Simulation summary

Within r²SCAN+rVV10//rev-vdW-DF2, MoO2Br on Mo(110) (remark: the same calculation in rev-vdW-DF2 missed its lab check on binding energies; some starts fell apart, so it may be short-lived) is found to have a Gibbs adsorption energy within the harmonic approximation at 200 °C and 10 Pa of -4.59 eV, a Gibbs adsorption energy within the harmonic approximation at 300 °C and 10 Pa of -4.29 eV and a Gibbs adsorption energy within the harmonic approximation at 400 °C and 10 Pa of -3.99 eV.